DFT (r2SCAN) predicts that Sc$_{3}$Pd$_{2}$Al$_{4}$ in P$\bar{6}$ has a bulk modulus of 106 GPa.
DFT (PBEsol) gives Ta$_{2}$W$_{4}$C$_{3}$N$_{3}$ in P3m1 a bulk modulus of 381 GPa.
PET-OMat-S (machine-learned potential) gives NiZr4N5 in I4/m a bulk modulus of 223 GPa.
PET-OMat-S+D3(BJ) (machine-learned potential) gives Cd$_{3}$Hg$_{3}$SSe$_{5}$ in P3m1 a bulk modulus of 49 GPa.
DFT (r2SCAN) gives ZrCr$_{2}$AlC$_{2}$ in P6$_{3}$/mmc (on the lattice of TiCr2AlC2) a bulk modulus of 228 GPa.
rVV10 predicts that SnH$_{7}$N$_{3}$O$_{3}$ in P2$_{1}$/c has a bulk modulus of 14 GPa.
PET-MAD-S 1.6 (machine-learned potential) gives RbNaGeF6 in P312 a bulk modulus of 26 GPa.
PET-MAD-S 1.6 (machine-learned potential) predicts that CuAgCdGeSe$_{2}$Te$_{2}$ in P1 has a bulk modulus of 49 GPa.
MACE-MPA-0 (machine-learned potential) predicts that YTiZr$_{6}$Cu$_{4}$ in I4mm has a bulk modulus of 94 GPa.
rVV10 gives C$_{5}$H$_{9}$NSe$_{3}$S in P1 a bulk modulus of 12 GPa.
Measurements on BaSe (rock-salt, Fm-3m) find a bulk modulus of 36 GPa. PET-OMAD-S (machine-learned potential) predicts that BaSe in P6$_{3}$/mmc has a bulk modulus of 37 GPa.
DFT (PBEsol) gives Hf$_{2}$Sn in P6$_{3}$/mmc a bulk modulus of 123 GPa.
SevenNet-l3i5 (machine-learned potential) predicts that NbCo$_{8}$ in I4/mmm has a bulk modulus of 190 GPa.
HSE06+D3 gives InGaS$_{2}$ in P3m1 (on the lattice of InGaSe2) a bulk modulus of 11 GPa.
DFT (r2SCAN) predicts that PtNi6Cu in P4/mmm has a bulk modulus of 213 GPa.
SevenNet-0 (machine-learned potential) gives MgPd$_{2}$Zn in Pm$\bar{3}$m a bulk modulus of 118 GPa.
MACE-MPA-0 (machine-learned potential) predicts that LiTi$_{2}$PbO$_{6}$ in C2/c has a bulk modulus of 71 GPa.
r2SCAN+rVV10 gives WSTe in P2/m a bulk modulus of 46 GPa.
DFT (PBEsol) predicts that Mn$_{2}$STe in I$\bar{4}$2d (remark: not the ground state) has a bulk modulus of 32 GPa.
hybrid DFT (HSE06) predicts that Cs3ClBr2 in P-3m1 has a bulk modulus of 12 GPa.
MACE-MPA-0 (machine-learned potential) gives TaNb$_{2}$W$_{4}$Ru in R$\bar{3}$m a bulk modulus of 281 GPa.
DFT-LDA gives KTaSe$_{2}$ in P6$_{3}$/mmc a bulk modulus of 73 GPa.
PET-OMAD-S (machine-learned potential) predicts that W$_{2}$Ru$_{5}$ in R$\bar{3}$m has a bulk modulus of 312 GPa.
DFT (PBEsol) gives Ca$_{2}$Cu$_{3}$Ga in R$\bar{3}$m a bulk modulus of 71 GPa.
MACE-MPA-0 (machine-learned potential) predicts that Cd5Mg2Te7 in R3m has a bulk modulus of 33 GPa.
vdW-DF predicts that In2Ti2O7 in C2/m has a bulk modulus of 117 GPa.
DFT (PBEsol) gives KNaMnH6 in P42/mmc a bulk modulus of 19 GPa.
DFT (PBEsol) predicts that Al$_{6}$N$_{5}$As in R3 has a bulk modulus of 161 GPa.
PET-OMat-S (machine-learned potential) gives MnFe$_{3}$Sn$_{4}$ in R3 a bulk modulus of 109 GPa.
DFT (PBEsol) predicts that Au$_{2}$CdPbS$_{3}$Te in Cm (remark: doubtful: the cell's symmetry or starting geometry may have kept it from a lower structure) has a bulk modulus of 59 GPa.
DFT (PBEsol) predicts that NaBiPb$_{2}$O$_{6}$ in C2/m has a bulk modulus of 41 GPa.
PET-OMat-S (machine-learned potential) gives MnFeSi$_{2}$ in Fm$\bar{3}$m a bulk modulus of 222 GPa.